First-principles data

Compound, Symmetry, Functional, Density of states at the Fermi energy [states/eV per atom]
Li2In3Sn2Pb, Pmmm, GGA-PBEsol, 0.449